Simulation summary

Crystal  Space group  Method  Volume [Å³/atom]
Sc5Ni4Ru  P4/mmm  r2SCAN  16
AgScSe2O6  #62  r2SCAN  14